r2SCAN+U gives FeVMoO7 in P-1 a D_calc of 2.26 g/cm^3 and an energy relative to competing phases of 62 meV/atom. r2SCAN predicts that V3PN in Cmcm has a D_calc of 5.99 g/cm^3, a cohesive energy of 5.49 eV per atom and a DOS at the Fermi level of 0.631 per eV per atom.